Q: What does DFT (r2SCAN) give for B6CrZr2 [No. 191]?
A: The quadrupole coupling size (Cr) is 10.0 MHz, the highest NQR line (Cr) is 5.00 MHz, the field gradient Vzz (B) is -0.58 ×10²¹ V/m², the field gradient's asymmetry (B) is 0.15, the quadrupole coupling size (B) is 0.571 MHz and the highest NQR line (B) is 0.287 MHz.

Q: What does r2SCAN+rVV10 give for SrPaUS6 [P-31c]?
A: The quadrupole coupling size (S) is 0.840 MHz and the highest NQR line (S) is 0.471 MHz.

Q: What does r2SCAN+U give for AgCr4Cu3O12 [No. 204]?
A: The quadrupole coupling size (O) is 6.19 MHz and the highest NQR line (O) is 1.75 MHz.

Q: What does DFT (r2SCAN) give for InIr2Zr [No. 139]?
A: The quadrupole coupling size (In) is 24.9 MHz and the highest NQR line (In) is 4.15 MHz.

Task: estimate the r2SCAN+rVV10 result for BaBr6PbRb2 [No. 14].
Answer: quadrupole coupling size (Ba) 8.86 MHz, highest NQR line (Ba) 4.72 MHz, field gradient Vzz (Pb) 3.32 ×10²¹ V/m² and field gradient's asymmetry (Pb) 0.49

Task: estimate the DFT (r2SCAN) result for Tl3Sc(BO3)2 [P-3m1].
Answer: quadrupole coupling size (B) 2.63 MHz, highest NQR line (B) 1.32 MHz, field gradient Vzz (O) -5.01 ×10²¹ V/m², field gradient's asymmetry (O) 0.84, quadrupole coupling size (O) 3.10 MHz and highest NQR line (O) 0.842 MHz

Task: estimate the r2SCAN+rVV10 result for EuKPS4 [No. 62].
Answer: quadrupole coupling size (Eu) 185 MHz, highest NQR line (Eu) 53.7 MHz, field gradient Vzz (P) 0.92 ×10²¹ V/m² and field gradient's asymmetry (P) 0.56

Task: estimate the r2SCAN+rVV10 result for Tl2ScInBr6 [R-3].
Answer: quadrupole coupling size (Br) 78.6 MHz and highest NQR line (Br) 39.6 MHz

Q: What does DFT (r2SCAN) give for Mn2IrGe [P4/mmm]?
A: The quadrupole coupling size (Ge) is 11.7 MHz and the highest NQR line (Ge) is 1.96 MHz.

Task: estimate the DFT (r2SCAN) result for Al3LaSi2 [No. 191].
Answer: quadrupole coupling size (Al) 0.517 MHz, highest NQR line (Al) 0.146 MHz, field gradient Vzz (Si) 0.77 ×10²¹ V/m² and field gradient's asymmetry (Si) 0.00

Q: What does DFT (r2SCAN) give for ordered Sr0.5Ca0.5Ga2O4 [No. 44]?
A: The quadrupole coupling size (Ca) is 2.77 MHz, the highest NQR line (Ca) is 0.570 MHz, the field gradient Vzz (Ga) is 2.63 ×10²¹ V/m², the field gradient's asymmetry (Ga) is 0.93, the quadrupole coupling size (Ga) is 10.9 MHz and the highest NQR line (Ga) is 6.17 MHz.

Task: estimate the DFT (r2SCAN) result for AsGaMg [No. 5].
Answer: quadrupole coupling size (Ga) 50.4 MHz, highest NQR line (Ga) 26.7 MHz, field gradient Vzz (As) 11.5 ×10²¹ V/m², field gradient's asymmetry (As) 0.83, quadrupole coupling size (As) 86.2 MHz and highest NQR line (As) 47.8 MHz

Task: estimate the r2SCAN+U result for Br6LiNa2U [No. 14].
Answer: quadrupole coupling size (Li) 0.052 MHz and highest NQR line (Li) 0.027 MHz

Task: estimate the DFT (r2SCAN) result for ordered Zr0.5Ti0.5Rh [No. 63].
Answer: quadrupole coupling size (Ti) 11.1 MHz and highest NQR line (Ti) 2.38 MHz

Q: What does DFT (r2SCAN) give for Ga4LaZn [No. 191]?
A: The quadrupole coupling size (Zn) is 4.03 MHz, the highest NQR line (Zn) is 1.21 MHz, the field gradient Vzz (Ga) is 1.53 ×10²¹ V/m², the field gradient's asymmetry (Ga) is 0.00, the quadrupole coupling size (Ga) is 6.31 MHz and the highest NQR line (Ga) is 3.16 MHz.

Q: What does r2SCAN+rVV10 give for Li2Na2Se4Ti [No. 121]?
A: The quadrupole coupling size (Li) is 0.054 MHz, the highest NQR line (Li) is 0.028 MHz, the field gradient Vzz (Ti) is 0.83 ×10²¹ V/m², the field gradient's asymmetry (Ti) is 0.00, the quadrupole coupling size (Ti) is 4.98 MHz and the highest NQR line (Ti) is 1.07 MHz.